Calculated properties

Within r²SCAN, a (10-10)-oriented surface of AlZn2Pt4La (space group R-3m, No. 166) (3.7 Å film) is found to have a surface energy of 1.37 J/m².

Within r²SCAN, Mg2CdHgTe3Se (space group P1) is found to have a density of 5.229 g/cm³, a mean distance to the nearest neighbour of 2.694 Å, a lattice constant a of 6.387 Å, a lattice constant b of 6.389 Å, a lattice constant c of 7.838 Å and a mean distance from Te to its 4 nearest neighbours of 2.812 Å.

Within DFT-LDA, the neutral Ni vacancy (4-fold site) in Ni5CuTe8 (space group I-4m2, No. 119) (28-atom cell, from the pure elements) (remark: doubtful: it includes the strain energy of another functional's geometry) is found to have a formation energy of 0.16 eV.

A Mo dopant on an I site (site 2 of 4) in AuNaI4O12 (space group P1, No. 1) (1 in 8) was studied in GGA-PBEsol, where its net spin moment of the cell equals 1 μB and its largest spin moment on one atom equals 0.399 μB.

Within OFR2, a P dopant on an O site (site 2 of 4) in YCaO4 (space group Cm, No. 8) (25% P) is found to have a density of states within about 0.4 eV of the Fermi level of 0.303 states/eV per atom.

Within r2SCAN+rVV10, WNb2TaS8 (space group Pmm2, No. 25) is found to have a density of states within about 0.4 eV of the Fermi level of 0.502 states/eV per atom.

ZnCs2F5 (space group P4/mmm, No. 123) was studied in TM (remark: doubtful: it includes the strain energy of another functional's geometry), where its formation energy equals -2.40 eV per atom.

Within SCAN+rVV10, Ta4Nb3VC8 (space group P2/m) is found to have a density of states within about 0.4 eV of the Fermi level of 0.359 states/eV per atom.